compound; symmetry; case; experimental value; method; remark; calculated band gap [eV]
SnPb₄S₃Se₂; Imm2; -1% biaxial strain in the (100) plane; -; evGW@r2SCAN; -; 0.17
antimony(III) telluride; C2/m; -; "Sb2Te3 (phase not stated): band gap 0.3 eV (thermal gap, slowly crystallized samples; zero gap also reported)"; HISS; -; 0.63
AlCo₂FeC; P4/mmm; -2% biaxial strain in the (100) plane; -; revTPSS; -; 0.00
TaNbPd2; P4/mmm; -; -; SG4; -; 0.00
TiYB₄; P6/mmm; -; -; HSE06; -; 0.00
Mg2Zn3Se5; R3m; on the lattice of Mg2Zn3S5; -; revM06; -; 5.02
TlWOBr₄; C2/m; +1.6% biaxial strain in the (100) plane, other dimensions held; -; r2SCAN; -; 0.00
In₃Ru; P4₂/mnm; +2.4% shear strain between [001] and [110]; -; HSE06; -; 0.56
VZrO₄; Pc; -; -; HSE06; -; 2.53
BaAgGa3; I4mm; +2.4% biaxial strain in the (001) plane; -; optB88-vdW; -; 0.00
yttrium orthoaluminate; P3m1; -3% biaxial strain in the (0001) plane; -; DD-r2SCANH; -; 6.01
cadmium hafnate; Cmcm; on the lattice of CaHfO3; -; PBEsol; -; 2.45
Ga₂InN₂As; P3m1; +1.2% biaxial strain in the (10-10) plane; -; LDA; -; 0.00
Zr₃CN₂; P3̄m1; on the lattice of Ti3CN2; -; HSE06; -; 0.00
Hf2Nb2In; I4/mmm; -; -; OFR2; -; 0.00
kesterite copper manganese tin sulfide; -; -; Cu2MnSnS4 (stannite, I-42m): band gap 1.59 eV (direct); HSE06; "not the ground state; doubtful"; 0.97
Ga4Al2BAs7; R3m; on the lattice of Ga4Al2BP7; -; WC; -; 0.37
Cu₄AlRh; P4/mmm; -; -; r2SCAN; -; 0.00
Ti₂NbTaC₂; P3m1; -; -; r2SCAN-L; -; 0.00
Nb₂CrCN₂; Immm; +1.5% biaxial strain in the (010) plane; -; HSE06; -; 0.00
Au₂BaSiTe₃Se; P1; +1.6% uniaxial strain along [100]; -; DD-r2SCANH; -; 1.76
Zn2SnSiP4; I-4; -; -; optB88-vdW; -; 1.26
Sn₂NiAgPd; P3m1; -; -; HSE06; -; 0.00
PtSBr₂; P2₁/m; +2% biaxial strain in the (100) plane, other dimensions held; -; r2SCAN+rVV10; -; 1.49
GaZn₂InSr; Imm2; -; -; HISS; -; 0.00
sodium aluminum hydride; Cmcm; -; -; PBEsol; -; 4.50
magnesium fluorosilicate; R3̄; -; -; HSE03; -; 9.83
AlInPAs; P4̄m2; on the lattice of InAlPSb; -; HSE06; -; 1.11
In3BN3P; P3m1; -; -; PBEsol; -; 0.00
CaBa₃Se₄; P4/mmm; -1.5% uniaxial strain along [110]; -; HSE06; -; 2.73
magnesium cyanamide; R3̄m; -; -; DD-r2SCANH; -; 6.56
SnPbSi2S6; P312; -; -; HISS; -; 1.31